Computed values

HSE06 ΔSCF on r²SCAN+rVV10 geometries run on pristine monoclinic HfO₂(1̄11), surface Hf atom (bonded to 6 O, and to O of the adsorbate; 1.3 Å below the adsorbate-free surface's top heavy atom; one of 2 alike) beside intact adsorbed hexafluoroacetylacetone (enol), coverage 0.76 × 10¹⁴ cm⁻² (remark: its lab check passed, but had no case like this; at best metastable, as a reacted form is lower; less sure for a transition metal in a compound) finished: Hf 4f7/2 BE shift from the substrate signal = -0.05 eV